r²SCAN run on MgAu2Zn [P63/mmc] finished: permittivity at 633 nm (ε1) = -12, permittivity at 633 nm (ε2) = 6.3
r²SCAN + SOC run on GeAs4Se7 [P-3m1] finished: r2SCAN gap with the coupling = 0.49 eV
r²SCAN run on Ti5Ru4Rh [P4/mmm] finished: permittivity at 633 nm (ε1) = 19, permittivity at 633 nm (ε2) = 32
r²SCAN run on SrScPO [Pmc21] (remark: elastically unstable) finished: elastic constant (C44) = 25.1 GPa, elastic constant (C55) = 25.1 GPa, elastic constant (C66) = -2.3 GPa
r²SCAN+U run on Cs4NaNp3O12 [I4/mmm] finished: field gradient Vzz (Cs) = 7.18 ×10²¹ V/m², field gradient's asymmetry (Cs) = 0.13, quadrupole coupling size (Cs) = 0.595 MHz, highest NQR line (Cs) = 0.127 MHz, field gradient Vzz (Na) = -0.049 ×10²¹ V/m², field gradient's asymmetry (Na) = 0.00
r²SCAN run on Zr4PdZn3 [P4/mmm] finished: nearest neighbours (Zr–Zn) = 2.87 Å, nearest neighbours (Zr–Pd) = 2.89 Å
r²SCAN+rVV10 run on SnP2H8Br6 [Fm-3m] finished: electron density of states mass = 0.37 m_e, effective density of conduction states at 300 K = 5.7e+18 per cm³, distance to the next conduction band = 3.25 eV, hole mass = 2.2 m_e, hole density of states mass = 7.5 m_e, effective density of valence states at 300 K = 5.1e+20 per cm³
r²SCAN+rVV10 run on La4SiSeS2 [P2/m] finished: shear modulus = 42.0 GPa, Young's modulus = 106 GPa, Poisson ratio = 0.26, density = 5.52 g/cm³, hydrostatic bulk modulus = 74.9 GPa, universal anisotropy index = 1.5
r²SCAN run on lithium orthotitanate [Cmcm] finished: distance to the next valence band = 0.00 eV
r²SCAN run on BaPd5Si2 [Immm] finished: states at the Fermi level = 0.42 per eV per atom
r²SCAN run on Sc4ZnS2 [Cmcm] finished: absorption of a small sphere in water (400 to 700 nm) = 24 μm²/μm³, absorption of a small sphere in water (700 to 1350 nm) = 7.5 μm²/μm³
r²SCAN run on K3MnSc2S6 [C2/m] finished: electron mass (along a) = 14 m_e, electron mass (along b) = 38 m_e
HSE run on MgMnO3 [R-3] finished: theoretical least direct gap = 3.95 eV
r²SCAN run on Ca2Au4InGa3 [P-4m2] finished: colour CIELAB (L*) = 87, colour CIELAB (a*) = -4, colour CIELAB (b*) = 6, colour CIELAB (C*) = 7
r²SCAN run on LaSiO3F [P-62c] finished: shear modulus = 47.1 GPa, Young's modulus = 124 GPa, Poisson ratio = 0.32, density = 4.93 g/cm³, hydrostatic bulk modulus = 113 GPa, universal anisotropy index = 0.18
r²SCAN+rVV10 run on AuAsTe2 [P4/mmm] finished: states at the Fermi level = 0.45 per eV per atom
r²SCAN+rVV10 run on RbKSbF5 [Cmcm] finished: gap slope with pressure = -1.0 meV/GPa, theoretical gap slope with log volume = 0.03 eV, theoretical least direct gap slope with log volume = -0.10 eV, hydrostatic bulk modulus = 27.3 GPa
r²SCAN+rVV10 run on SrPtSb2 [P21/m] finished: nearest neighbours (Pt–Sb) = 2.63 Å, nearest neighbours (Sr–Sb) = 3.43 Å
r²SCAN run on Fe3Ga2 [R-3m] finished: mean Bader basin volume (Fe) = 12.2 Å³, mean Bader basin volume (Ga) = 15.9 Å³
r²SCAN run on BaLaZn10 [Pmmm] finished: elastic constant (C44) = 20.4 GPa, elastic constant (C55) = 44.4 GPa, elastic constant (C66) = 46.0 GPa
r²SCAN+U run on RaCrF6 [C2/m] finished: Curie temperature = 3.3 K, mean field temperature = 4.5 K, Curie Weiss temperature = 4.5 K, magnon bandwidth = 2.2 meV, spin wave stiffness = 4.7 meV Å², exchange stiffness = 0.03 pJ/m
HSE run on GaTe [R3m] finished: theoretical band gap = 0.98 eV [measured: GaTe (layered, C2/m): band gap = 1.8 eV (0 K)]
r²SCAN+rVV10 run on thallium hafnium chloride [Fm-3m] finished: formation energy = -1.84 eV/atom
r²SCAN run on Fe2Ni [P-3m1] finished: wavelength (dip in reflectance) = 410 nm, reflectance (dip in reflectance) = 52 %